At the transition-state theory with Eckart tunneling on r2SCAN-D4//ωB97X-D3(BJ) level, the gas-phase reaction Ru(C2H5)Cp(CO)2 + cyclo[OSiH2OSiH2OSiH2OSiH2] → Ru(OSiH2OSiH2OSiH2OSiH2CH2CH3)Cp(CO)2 (second reactant: a molecular model of a siloxane ring of four Si; surface modeled: silica) (remark: not checked against measurements; part of the path wasn't followed, so the barrier may be higher) shows a log10 of the rate constant in cm³ molecule⁻¹ s⁻¹ (100 °C, high-pressure limit) of -51.6, a log10 of the rate constant in cm³ molecule⁻¹ s⁻¹ (200 °C, high-pressure limit) of -44.2, a log10 of the rate constant in cm³ molecule⁻¹ s⁻¹ (300 °C, high-pressure limit) of -39.3 and a log10 of the rate constant in cm³ molecule⁻¹ s⁻¹ (400 °C, high-pressure limit) of -35.9.